Simulation summary

At the MEAM (force field) level, CoMnNi2 in Pmmm (-2.4% biaxial strain parallel to (001)) (remark: not the ground state) shows a V/N of 11.0 A^3/atom.

According to GGA-PBEsol, phenacite-type germanium(IV) nitride has a V/N of 12.4 A^3/atom.